DFT results

With DFT (PBEsol), we obtain for a neutral silicon-on-germanium antisite (Si_Ge) (site 4 of 7) in Ge₇Si₄C in Cm (pure-element reservoirs, 36-atom supercell) a defect formation energy of -0.31 eV.
With DFT (PBEsol), we obtain for a neutral B interstitial in Zr3TiMoC5 in Cm (30-atom cell, from the pure elements) a defect formation energy of 0.84 eV.
Calculations on a neutral N vacancy (site 1 of 3) in HfTa5N6 in P-3m1 (48-atom cell, from the pure elements) with hybrid DFT (HSE06) (remark: doubtful: it includes the strain energy of another functional's geometry) yield a defect formation energy of 3.25 eV.
Calculations on a neutral scandium-on-platinum antisite (Sc_Pt) in Sc₄Pt₂AgCu intermetallic in R3̄m (pure-element reservoirs, 32-atom supercell) with MACE-MPA-0 (machine-learned potential) yield a defect formation energy of 3.23 eV.
With PET-MAD-S 1.6 (machine-learned potential), we obtain for a neutral Ag-on-Ga antisite (9-fold site) in Ag6InGa8 in R-3 (30-atom cell, from the pure elements) a defect formation energy of -0.02 eV.
With SevenNet-l3i5 (machine-learned potential), we obtain for the neutral calcium vacancy (V_Ca) in Ca₄RhPd₃ intermetallic in P4/mmm (pure-element reservoirs, 32-atom supercell) a defect formation energy of 2.22 eV.
Calculations on the neutral gallium vacancy (V_Ga) (site 4 of 4) in ordered Ga₀.₈Al₀.₂As₀.₂Sb₀.₈ in Cm (pure-element reservoirs, 30-atom supercell) with DFT-LDA (remark: doubtful: it includes the strain energy of another functional's geometry) yield a defect formation energy of 2.37 eV.
Calculations on the neutral selenium vacancy (V_Se) (site 5 of 6) in magnesium cadmium zinc selenide MgCd₂Zn₃Se₆ in P3m1 (pure-element reservoirs, 36-atom supercell) with hybrid DFT (HSE06) (remark: doubtful: it includes the strain energy of another functional's geometry) yield a defect formation energy of 3.87 eV.
Calculations on a neutral oxygen self-interstitial (Oᵢ) in magnesium zinc oxide MgZn₅O₆ in P4̄m2 (pure-element reservoirs, 48-atom supercell) with hybrid DFT (HSE06) (remark: doubtful: it includes the strain energy of another functional's geometry) yield a defect formation energy of 2.07 eV.
Calculations on a neutral tin self-interstitial (Snᵢ) in ordered SnPtS₁.₅Se₂.₅ in P3m1 (pure-element reservoirs, 48-atom supercell) with rVV10 yield a defect formation energy of 0.34 eV.
With DFT (r2SCAN), we obtain for the neutral zinc vacancy (V_Zn) in La₂PdZn intermetallic in P2₁/m (pure-element reservoirs, 32-atom supercell) a defect formation energy of 0.88 eV.
With DFT (r2SCAN), we obtain for the neutral antimony vacancy (V_Sb) (next to 2 Al and 4 Ga) in ordered Ga₀.₅Al₀.₅As₀.₅Sb₀.₅ in Pmm2 (pure-element reservoirs, 24-atom supercell) a defect formation energy of 1.23 eV.